tetragonal ordered In0.75Al0.25N (space group I-42m, tetragonal) was studied in r2SCAN+rVV10, where its shear modulus equals 69 GPa and its Young's modulus E equals 181 GPa.

Within r2SCAN+rVV10, monoclinic Bi2F4Hg2O4Ta (space group P21/c, monoclinic) is found to have a shear modulus of 29 GPa and a Young's modulus E of 79 GPa.

Within DFT-r2SCAN, rhombohedral AgMnSe2 (space group R3m, rhombohedral) is found to have a shear modulus of 12 GPa and a Young's modulus E of 33 GPa.

rhombohedral PtSSe (space group R3m, rhombohedral) was studied in r2SCAN+D4, where its shear modulus equals 23 GPa and its Young's modulus E equals 59 GPa.

Within DFT-r2SCAN, cubic Al2CuS4 (space group Fd-3m, cubic) is found to have a shear modulus of 35 GPa and a Young's modulus E of 94 GPa.

hexagonal KNbS2 (space group P63/mmc, hexagonal) was studied in DFT-r2SCAN, where its shear modulus equals 49 GPa and its Young's modulus E equals 121 GPa.

tetragonal CSe2 (space group I-42d, tetragonal) was studied in r2SCAN+rVV10, where its shear modulus equals 35 GPa and its Young's modulus E equals 86 GPa.

Within r2SCAN+U, triclinic CuK3O3 (space group P-1, triclinic) is found to have a shear modulus of 17 GPa and a Young's modulus E of 45 GPa.

Within DFT-PBEsol, triclinic CuNb3O8 (space group P-1, triclinic) is found to have a shear modulus of 42 GPa and a Young's modulus E of 117 GPa.

orthorhombic BiLuO4 (space group Cmmm, orthorhombic) was studied in DFT-r2SCAN, where its shear modulus equals 73 GPa and its Young's modulus E equals 189 GPa.

tetragonal ordered Mg0.25Zn1.75PdO3 (space group P-4m2, tetragonal) was studied in DFT-r2SCAN, where its shear modulus equals 36 GPa and its Young's modulus E equals 102 GPa.

Within r2SCAN+U, ilmenite NiO3Ti is found to have a shear modulus of 92 GPa and a Young's modulus E of 240 GPa.

anti-Ruddlesden-Popper I2Na4O was studied in r2SCAN+rVV10, where its shear modulus equals 15 GPa and its Young's modulus E equals 39 GPa.

orthorhombic GePtSe (space group Pca21, orthorhombic) was studied in r2SCAN+rVV10, where its shear modulus equals 79 GPa and its Young's modulus E equals 200 GPa.

orthorhombic FeMnO5Y (space group Pbam, orthorhombic) was studied in r2SCAN+U, where its shear modulus equals 87 GPa and its Young's modulus E equals 226 GPa.

Within r2SCAN+rVV10, rhombohedral IrKSr2 (space group R-3m, rhombohedral) is found to have a shear modulus of 4 GPa and a Young's modulus E of 11 GPa.

Within DFT-PBEsol, trigonal AlGa2LaOP4Zn (space group P3m1, trigonal) is found to have a shear modulus of 51 GPa and a Young's modulus E of 127 GPa.

L21 GeNi2Zn was studied in DFT-r2SCAN, where its shear modulus equals 42 GPa and its Young's modulus E equals 117 GPa.

tetragonal CaIn2La3 (space group P4/mmm, tetragonal) was studied in DFT-PBEsol, where its shear modulus equals 20 GPa and its Young's modulus E equals 51 GPa.

Within DFT-r2SCAN, cubic AuTlZr (space group F-43m, cubic) is found to have a shear modulus of 47 GPa and a Young's modulus E of 123 GPa.

YScO3 (space group Ibca) was studied in DFT-r2SCAN, where its shear modulus equals 74 GPa and its Young's modulus E equals 192 GPa.

Mg2ZnN2 (space group P63/mmc) was studied in DFT-r2SCAN, where its shear modulus equals 79 GPa and its Young's modulus E equals 197 GPa.

tetragonal Ru2ScSi2 (space group I4/mmm, tetragonal) was studied in DFT-r2SCAN, where its shear modulus equals 72 GPa and its Young's modulus E equals 190 GPa.

Within r2SCAN+rVV10, tetragonal InNb4Zr3 (space group P4/mmm, tetragonal) is found to have a shear modulus of 34.7 GPa and a Young's modulus E of 95.4 GPa.